Relaxed structures from a DFT study of Zr on Si's site near the interface of orthorhombic Hf0.5Zr0.5O2(100) on amorphous SiO2

They can include metastable forms and reference structures, such as a clean host or a free molecule. Learned potentials proposed many of the starting structures, and made any amorphous part.

A periodic cell (Hf25O174Si36Zr26, charge +2), relaxed in HSE06:
261
Lattice="11.3069 0 0 0.0483 11.343 0 0 0 25.8547" pbc="T T T"
O 9.712 7.982 0.028
O 11.224 10.257 0.066
O 6.769 1.066 0.19
O 2.901 5.995 0.167
O 4.977 7.644 0.234
O 9.336 1.889 0.291
O 0.366 6.778 0.326
O 7.29 8.84 0.264
O 4.92 4.129 0.433
O 2.481 10.917 0.376
Zr 2.448 1.832 0.947
Hf 1.113 4.969 0.94
Zr 9.142 4.122 0.956
Hf 3.581 9.275 1.031
Zr 11.32 8.59 1.203
Zr 4.67 5.843 1.298
Zr 6.856 10.686 1.281
Hf 10.488 0.603 1.438
Hf 5.946 2.781 1.379
Hf 8.252 7.398 1.412
O 4.269 1.616 1.802
O 8.813 10.748 1.77
O 10.94 3.715 1.855
O 6.605 6.217 1.904
O 1.887 8.464 1.902
O 7.719 3.335 2.45
O 5.353 10.101 2.426
O 0.958 1.097 2.467
O 2.054 3.41 2.459
O 8.917 5.617 2.601
O 9.932 7.939 2.573
O 3.247 5.597 2.681
O 4.189 7.928 2.67
O 11.059 10.234 2.699
O 6.507 1.03 2.765
O 5.328 4.043 3.032
O 0.741 6.167 2.951
O 7.516 8.694 2.981
O 9.825 1.633 3.115
O 3.044 10.761 3.057
Zr 4.618 0.515 3.614
Zr 0.299 2.85 3.604
Zr 2.45 7.335 3.611
Zr 7.089 5.122 3.657
Zr 9.292 9.708 3.718
Hf 7.983 1.821 4.022
Hf 3.466 4.086 4.026
Hf 10.337 6.32 4.013
Hf 5.676 8.604 3.969
Hf 1.284 10.889 3.983
O 3.561 2.002 4.504
O 10.388 4.261 4.526
O 5.883 6.551 4.537
O 1.289 8.805 4.523
O 8.139 11.115 4.559
O 0.559 1.292 5.037
O 7.343 3.568 5.075
O 2.805 5.832 5.147
O 9.611 8.109 5.069
O 5.107 10.36 5.06
O 1.724 3.56 5.246
O 8.496 5.844 5.226
O 3.987 8.1 5.282
O 10.747 10.39 5.275
O 6.234 1.307 5.371
O 4.733 4.283 5.741
O 0.223 6.541 5.73
O 7.003 8.845 5.689
O 2.518 11.101 5.736
O 9.224 2.042 5.757
Zr 9.184 4.091 6.249
Zr 2.343 1.81 6.281
Zr 4.615 6.365 6.282
Zr 0.114 8.639 6.257
Zr 6.896 10.901 6.288
Hf 10.41 0.645 6.599
Hf 8.153 7.45 6.592
Hf 3.693 9.702 6.616
Hf 5.884 2.888 6.665
Hf 1.415 5.147 6.656
O 1.982 8.591 7.142
O 4.16 1.784 7.246
O 11.002 3.987 7.175
O 6.449 6.284 7.243
O 8.703 10.895 7.21
O 0.86 1.149 7.597
O 9.911 7.982 7.647
O 7.679 3.446 7.719
O 3.199 5.682 7.73
O 5.44 10.287 7.724
O 8.87 5.679 7.796
O 11.06 10.226 7.81
O 4.372 7.976 7.884
O 6.544 1.193 8.013
O 2.039 3.415 7.971
O 0.812 6.283 8.336
O 7.538 8.619 8.33
O 9.818 1.775 8.442
O 3.111 10.852 8.397
O 5.297 4.01 8.46
Zr 7.102 5.148 8.834
Zr 0.217 2.91 8.941
Zr 2.543 7.474 8.858
Zr 9.25 9.758 8.86
Zr 4.761 0.693 8.982
Hf 1.241 10.847 9.123
Hf 10.284 6.442 9.158
Hf 7.981 1.936 9.345
Hf 5.698 8.852 9.311
Hf 3.458 4.083 9.367
O 1.215 8.781 9.632
O 10.379 4.373 9.859
O 5.976 6.665 9.976
O 8.338 11.317 10.031
O 0.708 1.261 10.094
O 3.613 2.022 10.097
O 9.658 8.183 10.211
O 2.713 5.864 10.291
O 8.513 5.978 10.315
O 10.735 10.418 10.346
O 7.333 3.724 10.399
O 3.916 8.204 10.423
O 5.113 10.529 10.38
O 6.248 1.483 10.627
O 1.64 3.561 10.673
O 7.101 9.086 10.883
O 0.048 6.588 11.028
O 4.67 4.414 11.097
O 2.196 10.873 11.083
O 9.177 2.243 11.158
O 6.344 6.586 11.373
Zr 0.181 8.72 11.428
Zr 2.175 1.558 11.518
Zr 9.047 4.296 11.473
Zr 4.281 6.478 11.534
Hf 9.989 0.428 11.664
Hf 8.288 7.616 11.705
Zr 6.83 11.032 11.673
Hf 1.183 5.251 11.88
Hf 5.845 3.049 12.063
O 1.887 8.359 12.274
Hf 3.345 9.684 12.363
O 0.257 1.483 12.58
O 10.82 4.002 12.564
O 8.483 11.197 12.663
O 9.925 8.175 12.845
O 3.493 0.608 12.93
O 2.956 5.821 12.91
O 8.577 5.887 12.876
O 10.973 10.331 12.938
O 4.526 7.936 12.958
O 6.028 1.238 13.093
O 7.277 3.906 13.204
O 1.835 3.218 13.312
Si 0.217 2.84 13.433
O 7.379 8.434 13.36
O 5.355 10.265 13.447
O 4.393 3.244 13.507
O 0.753 5.834 13.823
Si 4.834 0.456 13.867
Si 10.348 9.259 13.999
Si 7.626 5.286 14.07
Zr 5.868 8.183 14.31
O 2.796 9.792 14.304
Si 3.099 3.432 14.415
Si 2.216 6.067 14.4
O 6.338 6.215 14.415
O 0.321 8.69 14.792
O 10.944 2.595 14.863
O 9.203 9.56 15.111
O 2.86 4.817 15.203
O 2.552 7.392 15.246
Si 1.863 8.883 15.234
O 8.519 5.108 15.403
O 4.786 0.684 15.473
O 2.817 2.264 15.495
O 0.318 0.246 16.007
Si 10.994 1.713 16.22
Si 4.068 1.823 16.419
O 9.493 7.345 16.435
O 4.981 3.172 16.534
O 9.447 1.513 16.63
Si 9.202 8.925 16.624
Si 9.325 5.754 16.667
O 1.732 9.486 16.743
O 10.698 4.943 16.932
Si 0.517 10.464 17.188
O 0.477 2.614 17.301
O 7.436 3.055 17.281
O 7.701 9.101 17.329
O 10.406 9.665 17.412
Si 5.991 3.59 17.734
O 3.66 1.374 17.915
Si 8.63 2.159 17.863
Si 11.008 3.811 18.075
O 6.057 5.172 18.101
O 8.582 5.553 18.066
O 0.852 11.299 18.526
O 8.002 0.964 18.728
O 9.668 3.103 18.678
Si 7.053 8.9 18.868
O 5.521 2.778 19.039
Si 7.3 5.795 18.982
O 5.447 9.052 19.167
O 0.577 4.394 19.267
O 7.297 7.369 19.252
Si 4.246 1.848 19.375
O 1.256 6.916 19.683
O 7.822 9.93 19.827
Si 8.424 0.054 19.989
Si 0.292 10.945 20.005
O 0.526 9.371 20.116
O 10.049 11.274 20.069
O 4.75 0.554 20.165
Si 1.119 5.443 20.342
O 3.271 2.639 20.406
O 7.42 5.041 20.389
O 3.075 8.722 20.398
Si 1.54 8.233 20.583
Si 4.677 8.788 20.608
O 2.585 5.064 20.864
O 0.956 0.436 21.166
O 5.039 4.366 21.215
O 7.944 0.79 21.314
Si 3.528 3.903 21.423
O 5.196 7.446 21.35
Si 4.688 0.157 21.739
Si 6.554 4.593 21.678
O 0.173 5.524 21.658
O 5.059 9.93 21.69
O 1.094 7.923 22.11
O 7.191 3.22 22.213
O 3.248 0.407 22.361
Si 7.221 1.634 22.449
Si 1.681 0.636 22.577
O 5.733 1.029 22.605
O 6.506 5.751 22.812
Si 0.466 6.607 22.834
Si 5.482 7.009 22.888
O 3.324 3.68 23.019
O 1.381 2.107 23.181
O 4.111 6.671 23.659
O 10.421 6.763 23.699
O 1.242 10.898 23.692
O 8.094 1.423 23.798
O 6.199 8.197 23.752
O 1.629 6.195 23.866
Si 2.496 2.843 24.134
Si 2.847 6.923 24.664
O 3.319 1.744 24.971
O 2.688 8.451 25.174
Si 7.953 1.908 25.301
Si 10.213 6.443 25.285
Si 5.916 8.666 25.253
Si 1.166 11.088 25.275
O 1.876 3.57 25.503
O 10.701 4.798 25.543
O 5.244 10.089 25.646
O 7.465 3.406 25.678
O 0.62 1.209 25.804
O 8.667 5.897 25.846

A periodic cell (Hf25O174Si36Zr26, charge +1, net moment 1 μB), relaxed in HSE06:
261
Lattice="11.3069 0 0 0.0483 11.343 0 0 0 25.8547" pbc="T T T"
O 9.702 7.98 0.026
O 11.211 10.252 0.063
O 6.756 1.063 0.188
O 2.895 5.995 0.162
O 4.969 7.641 0.231
O 9.324 1.888 0.292
O 0.362 6.782 0.323
O 7.281 8.844 0.26
O 4.913 4.134 0.419
O 2.465 10.916 0.38
Zr 2.424 1.831 0.962
Zr 9.127 4.123 0.96
Hf 1.106 4.975 0.961
Hf 3.569 9.279 1.042
Zr 11.303 8.589 1.211
Zr 4.657 5.84 1.305
Zr 6.841 10.685 1.29
Hf 10.471 0.602 1.445
Hf 5.926 2.782 1.375
Hf 8.237 7.396 1.409
O 4.25 1.621 1.801
O 8.796 10.751 1.766
O 10.922 3.715 1.855
O 6.597 6.21 1.887
O 1.872 8.463 1.893
O 7.697 3.332 2.444
O 5.326 10.099 2.42
O 0.937 1.095 2.467
O 2.028 3.406 2.458
O 8.897 5.615 2.597
O 9.91 7.936 2.572
O 3.209 5.591 2.663
O 4.169 7.92 2.659
O 11.037 10.233 2.698
O 6.485 1.028 2.761
O 0.714 6.163 2.942
O 5.302 4.054 3.014
O 7.493 8.701 2.967
O 9.801 1.633 3.115
O 3.023 10.759 3.051
Zr 4.598 0.516 3.621
Zr 0.266 2.852 3.62
Zr 2.433 7.336 3.615
Zr 7.068 5.123 3.658
Zr 9.272 9.704 3.726
Hf 7.958 1.82 4.029
Hf 3.439 4.085 4.024
Hf 10.315 6.311 4.021
Hf 5.656 8.602 3.967
Hf 1.264 10.888 3.988
O 3.532 2.001 4.491
O 10.36 4.256 4.531
O 5.85 6.55 4.495
O 1.262 8.803 4.509
O 8.116 11.113 4.553
O 0.528 1.29 5.036
O 7.313 3.57 5.069
O 2.773 5.827 5.127
O 9.584 8.105 5.065
O 5.081 10.358 5.053
O 1.697 3.557 5.242
O 8.482 5.838 5.228
O 3.957 8.096 5.259
O 10.725 10.388 5.274
O 6.21 1.306 5.362
O 4.702 4.276 5.725
O 0.201 6.544 5.722
O 6.976 8.839 5.68
O 2.492 11.102 5.727
O 9.19 2.043 5.761
Zr 2.323 1.807 6.287
Zr 9.127 4.095 6.287
Zr 4.588 6.361 6.278
Zr 0.087 8.639 6.263
Zr 6.866 10.9 6.294
Hf 10.377 0.643 6.604
Hf 8.127 7.441 6.596
Hf 3.669 9.693 6.615
Hf 5.865 2.894 6.672
Hf 1.381 5.145 6.656
O 6.436 6.253 7.147
O 1.945 8.591 7.13
O 4.141 1.774 7.231
O 10.959 3.998 7.176
O 8.678 10.876 7.201
O 0.833 1.147 7.594
O 9.897 7.976 7.647
O 7.639 3.455 7.725
O 3.162 5.679 7.701
O 5.418 10.267 7.712
O 8.802 5.701 7.839
O 4.317 7.983 7.846
O 11.029 10.23 7.811
O 6.525 1.183 7.999
O 2.002 3.412 7.954
O 0.776 6.28 8.335
O 7.521 8.598 8.326
O 9.788 1.777 8.433
O 5.265 4.001 8.44
O 3.083 10.846 8.377
Zr 0.186 2.914 8.943
Zr 6.985 5.227 8.898
Zr 2.517 7.463 8.86
Zr 9.225 9.745 8.869
Zr 4.749 0.659 8.978
Hf 1.217 10.85 9.116
Hf 10.243 6.439 9.174
Hf 7.948 1.955 9.34
Hf 5.685 8.766 9.309
Hf 3.438 4.071 9.355
O 1.192 8.786 9.619
O 5.792 6.661 9.773
O 10.35 4.38 9.853
O 3.569 1.994 10.041
O 8.3 11.302 10.009
O 0.66 1.26 10.097
O 9.614 8.173 10.228
O 2.741 5.854 10.264
O 10.711 10.413 10.346
O 7.323 3.728 10.403
O 8.469 5.981 10.378
O 3.861 8.231 10.423
O 5.101 10.505 10.374
O 6.224 1.482 10.615
O 1.628 3.561 10.649
O 7.048 9.023 10.921
O 0.062 6.593 11.013
O 4.66 4.346 11.067
O 2.192 10.885 11.053
O 9.168 2.243 11.154
Zr 4.432 6.488 11.445
Zr 0.156 8.715 11.42
Zr 2.173 1.559 11.494
Zr 9.048 4.303 11.498
Hf 9.997 0.441 11.663
Zr 6.82 11.013 11.658
Hf 1.242 5.277 11.848
Hf 8.252 7.584 11.782
O 6.437 6.391 11.927
Hf 5.886 3.067 12.064
O 1.856 8.398 12.282
Hf 3.354 9.675 12.301
O 10.863 4.016 12.543
O 0.271 1.495 12.59
O 8.481 11.197 12.639
O 3.028 5.85 12.847
O 3.503 0.642 12.896
O 4.535 7.953 12.903
O 9.93 8.186 12.859
O 10.974 10.349 12.944
O 8.74 5.868 12.968
O 6.044 1.241 13.078
O 7.354 3.905 13.215
O 1.881 3.237 13.289
Si 0.259 2.867 13.418
O 7.414 8.498 13.433
O 5.352 10.274 13.424
O 4.455 3.265 13.528
Si 4.836 0.465 13.839
O 0.822 5.863 13.786
Si 10.371 9.27 14.003
Si 7.709 5.277 14.096
Si 2.297 6.107 14.33
Zr 5.858 8.158 14.278
O 2.821 9.829 14.264
Si 3.14 3.467 14.393
O 6.432 6.22 14.484
O 0.351 8.707 14.793
O 11.014 2.633 14.866
O 9.243 9.57 15.135
O 2.92 4.863 15.165
O 2.62 7.429 15.196
Si 1.904 8.91 15.195
O 4.786 0.703 15.449
O 2.84 2.318 15.494
O 8.562 5.07 15.46
O 0.352 0.26 16.004
Si 11.04 1.732 16.207
Si 4.09 1.847 16.402
O 5.022 3.181 16.545
O 9.526 7.34 16.46
O 9.488 1.541 16.609
Si 9.246 8.924 16.637
Si 9.364 5.749 16.699
O 1.784 9.505 16.716
O 10.744 4.95 16.974
Si 0.563 10.469 17.173
O 0.518 2.611 17.312
O 7.47 3.052 17.307
O 7.758 9.108 17.366
O 10.46 9.662 17.418
Si 6.024 3.587 17.75
O 3.675 1.396 17.9
Si 8.673 2.153 17.859
Si 11.048 3.801 18.094
O 6.096 5.168 18.129
O 8.628 5.554 18.108
O 0.891 11.298 18.52
O 8.055 0.939 18.707
O 9.708 3.086 18.692
Si 7.092 8.9 18.887
Si 7.337 5.795 19.008
O 5.544 2.769 19.052
O 5.48 9.045 19.171
O 0.618 4.365 19.296
O 7.331 7.37 19.28
Si 4.254 1.852 19.367
O 1.279 6.9 19.686
O 7.839 9.935 19.862
Si 8.46 0.054 19.991
Si 0.328 10.938 19.996
O 0.559 9.363 20.099
O 10.084 11.259 20.078
O 4.73 0.542 20.151
O 3.289 2.646 20.407
O 7.446 5.045 20.419
Si 1.143 5.433 20.358
O 3.098 8.706 20.397
Si 1.56 8.223 20.58
Si 4.7 8.781 20.606
O 2.608 5.069 20.894
O 0.993 0.424 21.161
O 5.061 4.357 21.231
O 7.983 0.826 21.299
Si 3.548 3.899 21.439
O 5.216 7.44 21.353
Si 4.694 0.154 21.728
Si 6.571 4.597 21.701
O 0.182 5.522 21.661
O 5.074 9.929 21.684
O 1.095 7.923 22.103
O 7.213 3.228 22.241
O 3.266 0.401 22.377
Si 7.241 1.637 22.447
Si 1.697 0.633 22.584
O 5.752 1.031 22.571
O 6.512 5.755 22.832
Si 0.467 6.61 22.837
Si 5.485 7.011 22.897
O 3.339 3.669 23.033
O 1.391 2.107 23.175
O 4.108 6.671 23.652
O 10.421 6.763 23.698
O 1.241 10.9 23.694
O 8.093 1.404 23.804
O 6.192 8.206 23.755
O 1.633 6.199 23.861
Si 2.496 2.841 24.147
Si 2.847 6.927 24.666
O 3.309 1.737 24.982
O 2.689 8.456 25.166
Si 7.942 1.904 25.305
Si 10.209 6.442 25.288
Si 5.904 8.669 25.258
Si 1.152 11.087 25.28
O 1.868 3.57 25.509
O 10.696 4.8 25.549
O 5.231 10.091 25.646
O 7.455 3.403 25.667
O 0.603 1.208 25.801
O 8.659 5.896 25.839

A periodic cell (Hf25O174Si36Zr26), relaxed in HSE06:
261
Lattice="11.3069 0 0 0.0483 11.343 0 0 0 25.8547" pbc="T T T"
O 9.698 7.982 0.026
O 11.204 10.248 0.06
O 6.742 1.068 0.185
O 2.897 5.996 0.168
O 4.973 7.637 0.236
O 9.315 1.891 0.286
O 0.36 6.786 0.324
O 7.28 8.851 0.256
O 4.912 4.145 0.407
O 2.455 10.914 0.382
Zr 2.407 1.832 0.971
Zr 9.116 4.128 0.959
Hf 1.103 4.976 0.963
Hf 3.567 9.285 1.048
Zr 11.294 8.591 1.22
Zr 4.652 5.839 1.32
Zr 6.831 10.689 1.289
Hf 10.457 0.606 1.444
Hf 5.912 2.789 1.369
Hf 8.228 7.401 1.409
O 4.237 1.633 1.795
O 10.909 3.719 1.848
O 8.786 10.758 1.757
O 6.593 6.215 1.882
O 1.865 8.467 1.883
O 7.681 3.338 2.435
O 2.01 3.413 2.447
O 5.306 10.101 2.404
O 0.922 1.1 2.463
O 8.885 5.619 2.595
O 9.896 7.94 2.573
O 3.186 5.596 2.662
O 4.156 7.919 2.654
O 11.022 10.238 2.695
O 6.467 1.031 2.753
O 0.696 6.169 2.938
O 5.284 4.074 2.998
O 7.477 8.714 2.954
O 3.007 10.767 3.04
O 9.784 1.64 3.105
Zr 4.581 0.525 3.622
Zr 0.245 2.862 3.624
Zr 2.419 7.343 3.621
Zr 7.054 5.132 3.661
Zr 9.259 9.709 3.731
Hf 7.941 1.825 4.025
Hf 3.42 4.096 4.028
Hf 10.3 6.313 4.027
Hf 5.643 8.608 3.963
Hf 1.248 10.895 3.989
O 3.51 2.013 4.473
O 10.339 4.26 4.524
O 5.835 6.557 4.481
O 1.245 8.809 4.503
O 8.1 11.119 4.536
O 0.505 1.298 5.028
O 5.064 10.361 5.03
O 7.292 3.576 5.059
O 2.749 5.836 5.126
O 9.562 8.111 5.062
O 1.676 3.568 5.235
O 8.469 5.84 5.232
O 3.938 8.1 5.246
O 6.193 1.312 5.348
O 10.71 10.392 5.271
O 9.169 2.049 5.748
O 4.686 4.288 5.712
O 0.183 6.554 5.717
O 6.96 8.842 5.668
O 2.476 11.116 5.709
Zr 2.3 1.82 6.287
Zr 9.098 4.097 6.303
Zr 4.566 6.372 6.284
Zr 0.063 8.646 6.273
Zr 6.847 10.907 6.292
Hf 10.352 0.65 6.609
Hf 8.104 7.446 6.602
Hf 3.645 9.701 6.606
Hf 5.848 2.903 6.667
Hf 1.355 5.157 6.668
O 6.414 6.262 7.127
O 1.918 8.6 7.124
O 4.122 1.784 7.195
O 10.934 4.007 7.164
O 8.66 10.873 7.182
O 0.813 1.158 7.587
O 9.875 7.981 7.647
O 7.616 3.459 7.718
O 3.136 5.694 7.696
O 5.39 10.274 7.663
O 4.283 7.998 7.831
O 11.008 10.242 7.814
O 1.978 3.427 7.945
O 8.758 5.715 7.858
O 6.502 1.192 7.986
O 0.735 6.294 8.336
O 7.499 8.613 8.323
O 9.761 1.787 8.406
O 5.238 4.005 8.419
O 3.055 10.858 8.354
Zr 0.163 2.918 8.941
Zr 6.935 5.244 8.921
Zr 2.491 7.474 8.87
Zr 9.204 9.754 8.884
Zr 4.726 0.672 8.961
Hf 1.201 10.855 9.128
Hf 10.193 6.452 9.194
Hf 7.927 1.944 9.346
Hf 5.673 8.756 9.29
Hf 3.424 4.084 9.363
O 1.16 8.794 9.621
O 5.752 6.675 9.734
O 10.315 4.389 9.824
O 3.538 2.013 9.996
O 8.265 11.29 9.973
O 0.615 1.262 10.09
O 9.544 8.175 10.246
O 2.727 5.866 10.261
O 5.132 10.516 10.275
O 7.31 3.724 10.406
O 8.389 5.985 10.429
O 3.836 8.255 10.411
O 10.688 10.415 10.354
O 6.192 1.495 10.632
O 1.605 3.577 10.631
O 4.685 4.359 11.047
O 11.317 6.579 11.007
O 6.964 8.977 10.993
O 2.22 10.913 11.039
O 9.178 2.233 11.114
Zr 4.469 6.512 11.428
Zr 0.08 8.694 11.419
Zr 2.16 1.582 11.483
Zr 9.05 4.296 11.493
Hf 9.978 0.442 11.672
Zr 6.732 11.005 11.688
Hf 1.239 5.296 11.84
Hf 8.147 7.556 11.895
Hf 5.921 3.09 12.092
O 1.773 8.355 12.264
Hf 3.307 9.614 12.295
O 6.306 6.458 12.353
O 10.873 4.014 12.529
O 0.268 1.504 12.602
O 8.439 11.192 12.603
O 3.023 5.837 12.828
O 3.442 0.901 12.929
O 4.378 7.951 12.922
O 9.881 8.181 12.879
O 10.939 10.343 12.945
O 8.776 5.807 12.997
O 6.044 1.3 13.114
O 7.537 3.76 13.211
O 5.21 10.389 13.17
O 1.897 3.292 13.272
Si 0.286 2.885 13.416
O 4.521 3.405 13.559
O 7.407 8.429 13.616
Si 4.778 0.523 13.783
O 0.809 5.89 13.774
Si 10.344 9.267 14.012
Zr 5.917 7.47 14.082
Si 7.935 5.059 14.192
O 2.703 9.919 14.196
Si 2.286 6.146 14.3
Si 3.166 3.532 14.376
O 0.327 8.706 14.801
O 11.079 2.666 14.882
O 6.664 5.79 14.859
O 2.921 4.923 15.161
O 2.618 7.477 15.151
Si 1.886 8.948 15.161
O 9.249 9.591 15.16
O 4.744 0.696 15.41
O 8.972 4.881 15.434
O 2.859 2.387 15.481
O 0.369 0.273 16.007
Si 11.082 1.754 16.211
Si 4.093 1.853 16.371
O 9.566 7.32 16.441
O 5.061 3.158 16.543
O 9.527 1.576 16.607
Si 9.268 8.905 16.638
Si 9.505 5.726 16.716
O 1.8 9.522 16.694
O 10.904 5.043 17.163
Si 0.575 10.47 17.164
O 0.56 2.61 17.334
O 7.502 3.047 17.333
O 7.816 9.086 17.411
O 10.488 9.646 17.419
Si 6.045 3.566 17.757
O 3.663 1.412 17.875
Si 8.719 2.16 17.87
O 8.622 5.529 18.04
Si 11.128 3.784 18.168
O 6.099 5.141 18.163
O 0.896 11.297 18.519
O 8.126 0.926 18.71
O 9.751 3.092 18.71
Si 7.127 8.872 18.899
O 5.564 2.726 19.048
Si 7.37 5.773 18.991
O 5.51 9.003 19.175
Si 4.249 1.84 19.345
O 7.377 7.342 19.302
O 0.705 4.244 19.411
O 1.292 6.843 19.699
O 7.834 9.929 19.888
Si 8.491 0.032 19.998
Si 0.356 10.905 19.991
O 4.684 0.509 20.122
O 0.606 9.33 20.062
O 10.109 11.195 20.114
O 3.313 2.651 20.404
O 7.499 5.021 20.407
Si 1.188 5.389 20.41
O 3.124 8.654 20.392
Si 1.583 8.182 20.568
Si 4.725 8.751 20.602
O 2.663 5.082 20.956
O 1.025 0.39 21.156
O 5.108 4.333 21.232
O 8.025 0.827 21.297
O 5.24 7.419 21.363
Si 3.596 3.884 21.454
Si 4.695 0.138 21.703
Si 6.62 4.588 21.692
O 0.208 5.495 21.696
O 5.083 9.915 21.671
O 1.1 7.913 22.093
O 7.258 3.222 22.244
O 3.285 0.383 22.392
Si 7.26 1.629 22.434
O 5.764 1.034 22.514
Si 1.714 0.62 22.584
O 6.55 5.746 22.826
Si 0.481 6.609 22.849
Si 5.508 6.99 22.905
O 3.386 3.638 23.045
O 1.412 2.102 23.162
O 4.133 6.644 23.663
O 10.431 6.772 23.701
O 1.241 10.898 23.695
O 8.08 1.38 23.808
O 6.202 8.194 23.76
O 1.65 6.205 23.868
Si 2.511 2.829 24.151
Si 2.869 6.925 24.672
O 3.307 1.722 24.993
O 2.712 8.456 25.154
Si 7.931 1.903 25.303
Si 10.208 6.446 25.291
Si 5.902 8.666 25.26
Si 1.145 11.086 25.282
O 1.87 3.57 25.501
O 10.692 4.804 25.545
O 5.227 10.09 25.636
O 7.449 3.405 25.654
O 0.592 1.209 25.795
O 8.655 5.9 25.835
